First-principles data

Calculations on a defect pair of a lithium-for-zinc substitution and a silver-for-zinc substitution in wurtzite ZnO (minimum-energy configuration at every charge state) with hybrid DFT (HSE06) (remark: not checked against measurements) yield a relaxation volume (charge 0) of 4.0 Å³, a slope of the formation energy with tensile biaxial strain in the (001) plane (charge 0) of -76 meV/%, a slope of the formation energy with tensile strain under uniaxial stress along [100] (charge 0, minimum over orientations) of -48 meV/% and a slope of the formation energy with tensile strain under uniaxial stress along [100] (charge 0, maximum over orientations) of -8 meV/%.
With hybrid DFT (HSE06), we obtain for a defect pair of an antimony monovacancy and a silicon-for-antimony substitution in cubic GaSb (minimum-energy configuration at every charge state) (remark: not checked against measurements) a relaxation volume (charge 0) of -27.6 Å³, a slope of the formation energy with tensile biaxial strain in the (001) plane (charge 0, minimum over orientations) of 71 meV/%, a slope of the formation energy with tensile biaxial strain in the (001) plane (charge 0, maximum over orientations) of 171 meV/%, a slope of the formation energy with tensile strain under uniaxial stress along [110] (charge 0, minimum over orientations) of 20 meV/% and a slope of the formation energy with tensile strain under uniaxial stress along [110] (charge 0, maximum over orientations) of 146 meV/%.
With DFT (r2SCAN), we obtain for C bound to the W vacancy in WSi2 (I4/mmm) (C coordinated by 5 Si) (remark: rough, from a coarse k-mesh) a relaxation volume of 1.3 Å³.
With DFT (r2SCAN), we obtain for a defect pair of a nitrogen monovacancy and a carbon-for-nitrogen substitution in sinoite (Si2N2O) (minimum-energy configuration at every charge state) (remark: the pair may not be bound; not checked against measurements) a relaxation volume (charge -2, Fermi level at the valence band top) of 9.2 Å³, a relaxation volume (charge -2, Fermi level at the conduction band bottom) of -12.1 Å³, a slope of the formation energy with tensile biaxial strain in the (001) plane (charge -2, Fermi level at the valence band top) of 39 meV/% and a slope of the formation energy with tensile strain under uniaxial stress along [100] (charge -2, Fermi level at the valence band top) of -49 meV/%.
With hybrid DFT (HSE06), we obtain for a defect pair of the oxygen self-interstitial and a germanium-for-aluminum substitution in α-Al2O3 (minimum-energy configuration at every charge state) (remark: the pair may not be bound; not checked against measurements) a relaxation volume (charge +1, Fermi level at the valence band top) of 9.5 Å³, a relaxation volume (charge +1, Fermi level at the conduction band bottom) of 17.7 Å³, a slope of the formation energy with tensile biaxial strain in the (001) plane (charge +1, Fermi level at the valence band top) of -181 meV/%, a slope of the formation energy with tensile strain under uniaxial stress along [100] (charge +1, Fermi level at the valence band top, minimum over orientations) of -83 meV/% and a slope of the formation energy with tensile strain under uniaxial stress along [100] (charge +1, Fermi level at the valence band top, maximum over orientations) of -26 meV/%.
Calculations on a defect pair of a zinc-for-gallium substitution and a sulfur-for-nitrogen substitution in hexagonal GaN (minimum-energy configuration at every charge state) with hybrid DFT (HSE06) (remark: not checked against measurements) yield a relaxation volume (charge 0) of 13.3 Å³, a slope of the formation energy with tensile biaxial strain in the (001) plane (charge 0) of -241 meV/%, a slope of the formation energy with tensile strain under uniaxial stress along [100] (charge 0, minimum over orientations) of -87 meV/% and a slope of the formation energy with tensile strain under uniaxial stress along [100] (charge 0, maximum over orientations) of -79 meV/%.
With DFT (r2SCAN), we obtain for a defect pair of carbon at an interstitial site and a substitutional antimony dopant in diamond cubic Si (minimum-energy configuration at every charge state) a relaxation volume (charge 0) of 18.9 Å³, a slope of the formation energy with tensile biaxial strain in the (001) plane (charge 0, minimum over orientations) of -237 meV/%, a slope of the formation energy with tensile biaxial strain in the (001) plane (charge 0, maximum over orientations) of 40 meV/%, a slope of the formation energy with tensile strain under uniaxial stress along [110] (charge 0, minimum over orientations) of -121 meV/% and a slope of the formation energy with tensile strain under uniaxial stress along [110] (charge 0, maximum over orientations) of 56 meV/%.
Calculations on vacancy-trapped carbon in Re (P63/mmc) (C coordinated by 5 Re) with DFT (r2SCAN) (remark: rough, from a coarse k-mesh) yield a relaxation volume of 0.7 Å³.
Calculations on a defect pair of a silicon monovacancy and an arsenic-for-silicon substitution in quartz (SiO2) (P3221) (minimum-energy configuration at every charge state) with DFT (r2SCAN) (remark: depends on the cell's size; not checked against measurements) yield a relaxation volume (charge 0) of -3.8 Å³.
Calculations on a defect pair of a titanium-for-hafnium substitution and a lutetium-for-hafnium substitution in monoclinic HfO2 (P21/c) (minimum-energy configuration at every charge state) with HSEsol (remark: not checked against measurements) yield a relaxation volume (charge +1, Fermi level at the valence band top) of -1.2 Å³ and a relaxation volume (charge +1, Fermi level at the conduction band bottom) of 0.6 Å³.
Calculations on a defect pair of an oxygen-for-nitrogen substitution and a germanium-for-silicon substitution in beta-Si3N4 (minimum-energy configuration at every charge state) with DFT (r2SCAN) (remark: not checked against measurements) yield a relaxation volume (charge -1, Fermi level at the valence band top) of 4.2 Å³, a relaxation volume (charge -1, Fermi level at the conduction band bottom) of 1.9 Å³, a slope of the formation energy with tensile biaxial strain in the (001) plane (charge -1, Fermi level at the valence band top) of -184 meV/%, a slope of the formation energy with tensile strain under uniaxial stress along [100] (charge -1, Fermi level at the valence band top, minimum over orientations) of -133 meV/% and a slope of the formation energy with tensile strain under uniaxial stress along [100] (charge -1, Fermi level at the valence band top, maximum over orientations) of 43 meV/%.
Calculations on a defect pair of a tantalum-for-hafnium substitution and an aluminum-for-hafnium substitution in ordered Hf0.5Zr0.5O2 (Pc) (chemically ordered alloy, most stable configuration at every charge state) with DD-r2SCAN (remark: not checked against measurements) yield a relaxation volume (charge +1, Fermi level at the valence band top) of -6.0 Å³ and a relaxation volume (charge +1, Fermi level at the conduction band bottom) of -3.8 Å³.
With DFT (r2SCAN), we obtain for chlorine at an interstitial site in Ti2AlN (P63/mmc) (most favorable position, Cl surrounded by 2 Ti and 3 Al atoms) (remark: rough, from a coarse k-mesh) a relaxation volume of 13.4 Å³.
With DD-r2SCAN, we obtain for a defect pair of a silicon-for-indium substitution and a cadmium-for-indium substitution in zinc-blende InP (minimum-energy configuration at every charge state) a relaxation volume (charge 0) of -17.3 Å³, a slope of the formation energy with tensile biaxial strain in the (001) plane (charge 0, minimum over orientations) of 62 meV/%, a slope of the formation energy with tensile biaxial strain in the (001) plane (charge 0, maximum over orientations) of 74 meV/%, a slope of the formation energy with tensile strain under uniaxial stress along [110] (charge 0, minimum over orientations) of 29 meV/% and a slope of the formation energy with tensile strain under uniaxial stress along [110] (charge 0, maximum over orientations) of 36 meV/%.
With hybrid DFT (HSE06), we obtain for platinum at an interstitial site in rutile SnO2 (P42/mnm) (lowest-energy state along the hop path) (remark: not checked against measurements) a relaxation volume (charge +2, Fermi level at the valence band top) of 15.0 Å³ and a relaxation volume (charge +2, Fermi level at the conduction band bottom) of 32.7 Å³.
With DFT (r2SCAN), we obtain for a defect pair of an aluminum monovacancy and a titanium-for-aluminum substitution in zinc-blende AlAs (F-43m) (lowest-energy state along the hop path) (remark: not checked against measurements) a relaxation volume (charge -2, Fermi level at the valence band top) of -6.0 Å³ and a relaxation volume (charge -2, Fermi level at the conduction band bottom) of 0.3 Å³.